Compound	Space group	Case	Functional	Result
2H-LaBr2	P63/mmc	sheet, 2 layers	PBE+D3(BJ)	mean distance to the nearest neighbour 3.039 Å; height between the outermost atoms 10.74 Å; mean spacing of the layers 6.889 Å
WMo	Imma	(0 0 1) facet, 8.9 Å thick film	DFT-PBEsol	density of states within about 0.2 eV of the Fermi level 0.858 states/eV per atom
VNbO5	C2/m	-	DFT (r2SCAN)	calculated band gap 1.34 eV
RuCo4	C2/m	(0 0 1) facet, 5.3 Å thick film	PET-OMat-S (machine-learned potential)	surface energy 2.69 J/m2